DFT results

formula & symmetry & case & method & result \\
\hline
cubic LiLuNiGe & F-43m & neutral lutetium vacancy, 32 atoms/cell & DFT-HSE06 & calculated widest band gap in the vicinity of the Fermi level 0.230 eV; calculated energy gap between occupied and unoccupied states 0.000 eV \\
Ni3Ag6Sb2 & C2/m & - & DFT-PBEsol & atomic volume 15.9 Å³ per atom \\
tetragonal RbNaO & P4/nmm & (100) slab, d_slab = 8.1 Å & WC & ionization potential (IP) 2.02 eV \\
orthorhombic Hf3SiC & Cmcm & (110) slab, d_slab = 13.0 Å & DFT-PBEsol & E_vac − EF 3.59 eV \\